Computed values

- InBN2 (I-42d): HSE06 hybrid DFT computed band gap 3.14 eV
- Ga6P5As (C2): HSE06 hybrid DFT computed band gap 2.16 eV
- Os2B3 (P63/mmc), (10-10) surface, 5.1 Å film: DFT-LDA computed band gap 0.00 eV
- niobium(III) oxide (Nb2O3) (C2/c), (1 0 0) slab, t_film = 8.2 Å: HISS+SOC (remark: doubtful) computed band gap 0.27 eV